Computed values

Calculations on SrBa3Ge2Te8 [Pm] with DFT-r2SCAN yield an enthalpy of formation of -1.22 eV per atom.
With PET-OMat-S (machine-learned potential), we obtain for Al3InP3As [R3m] an enthalpy of formation of -0.47 eV per atom.
With PET-OMat-S (machine-learned potential), we obtain for In4Na2ICl5 [C2/m] an enthalpy of formation of -1.20 eV per atom.
With DFT-r2SCAN, we obtain for SnPbLi2S2Se2 [C2] an enthalpy of formation of -0.92 eV per atom.
Calculations on AuLa2O2 [I4/mmm] with DFT-PBEsol yield an enthalpy of formation of -2.55 eV per atom.
With DFT-PBEsol, we obtain for AlCu3 [I4/mmm] an enthalpy of formation of -0.20 eV per atom. In experiments on AlCu3 (phase not stated), the formation enthalpy is -16.8 kcal/mol (298 K).
Calculations on Mo4Si2CN [P-3m1] with DFT-HSE06 (remark: doubtful: it includes the strain energy of another functional's geometry) yield an enthalpy of formation of -0.06 eV per atom.
With TM, we obtain for NiPt2Fe [P4/mmm] an enthalpy of formation of -0.21 eV per atom.